At the r2SCAN+SOC level, a neutral Te vacancy in Ni5InTe (P4/mmm) (28-atom cell) shows an electronic density of states near the Fermi level (within about 0.4 eV) of 0.885 states/eV per atom.

At the HSE06 level, TiW2MoAl12 (Pmm2) shows an electronic density of states near the Fermi level (within about 0.4 eV) of 0.287 states/eV per atom.